Within DFT-PBEsol, the (100) surface of platinum nickel silicide PtNiSi2 [Pmn2_1] (5.2 Å film) is found to have a work function Φ of 4.77 eV. Within DFT (r2SCAN), a slab model of the (010) surface of intermetallic Cu2Al3 (about 9 Å thick ({331} on the underlying cubic axes), with Mg for the outermost Al) is found to have a work function Φ of 3.75 eV. a (111)-oriented intermetallic CaCd3 surface [Pm-3m] (5.3 Å film) was studied in DFT (r2SCAN), where its work function Φ equals 3.59 eV. Within DFT-PBEsol, a (001)-oriented beta-tin Si surface (4.6 Å film) is found to have a work function Φ of 3.85 eV. When Si (Fd-3m) is measured, the work function is 4.85 eV (single crystal, (001) face, 2x1 reconstructed clean surface). Within DFT-PBEsol, the (11-20) surface of hafnium molybdenum nitride HfMoN2 [P-6m2] (5.4 Å film) (remark: doubtful) is found to have a work function Φ of 3.50 eV. a (010)-oriented ordered W0.5Mo0.5GeSi surface [Amm2] (7.0 Å film) was studied in DFT-PBE, where its work function Φ equals 4.32 eV. Within DFT (r2SCAN), the (110) surface of Ti2Ag [I4/mmm] (16.1 Å film) is found to have a work function Φ of 3.81 eV. Within DFT-PBE, the (111) surface of Co3Cu [Pm-3m] (4.1 Å film) is found to have a work function Φ of 5.00 eV. The (100) surface of NiCu [C2/m] (8.1 Å film) was studied in revPBE, where its work function Φ equals 4.87 eV. Within DFT (r2SCAN), a (001)-oriented intermetallic RhCo surface [C2/m] (3.9 Å film) is found to have a work function Φ of 4.70 eV. The (110) surface of VCoSi [F-43m] (11.4 Å film) was studied in DFT (LDA), where its work function Φ equals 4.72 eV. Within DFT-PBE, a (11-20)-oriented intermetallic AgAl surface [P-6m2] (8.9 Å film) is found to have a work function Φ of 4.09 eV. Within DFT-PBEsol, a slab model of the (001) surface of nickel silicide NiSi (about 14 Å thick, with Pd for the outermost Ni) is found to have a work function Φ of 4.61 eV. Within DFT-PBE, the (100) surface of molybdenum iron phosphide MoFeP [Pnma] (5.9 Å film) (remark: doubtful) is found to have a work function Φ of 4.77 eV. A slab model of the (10-11) surface of In (about 12 Å thick, with Sn for the outermost In) was studied in r2SCAN+rVV10, where its work function Φ equals 4.29 eV. Within DFT-PBEsol, the (100) surface of palladium nickel silicide PdNiSi2 [Pmn2_1] (3.4 Å film) is found to have a work function Φ of 4.80 eV.